First-principles data

| Formula | System | Functional | Remark | Result |
|---|---|---|---|---|
| gaseous BCl2 | name: boron dichloride | ωB97X-D3(BJ) | - | harmonic frequency 1 of 3 (lowest to highest) 284 cm-1; harmonic frequency 2 of 3 (lowest to highest) 712 cm-1; harmonic frequency 3 of 3 (lowest to highest) 1008 cm-1 |
| amorphous SiO2 with 4.1 OH/nm² | band of the bend of OH bonded to Si (mixed with the Si-O stretch of OH bonded to Si; motion of the slab's own bonds; the higher in wavenumber of 2 such; 2 modes per cell) at the reacting site before the step O-H* + O-SiCl3* → (O)2SiCl2* + HCl (earlier: SiCl4 binds at O-H and loses Cl as HCl), simulation cell of 1.5 nm² | GGA-PBEsol | such values missed their lab check in r2SCAN+rVV10; one small patch, and a learned potential made the glass | mean harmonic wavenumber weighted by IR intensity 1034 cm-1 |